Simulation summary

With strained cells' stresses (r2SCAN), we obtain for ordered Mg$_{0.25}$Hg$_{0.75}$As$_4$ in P-1 a longitudinal modulus, as AMSET was given it of 63 GPa.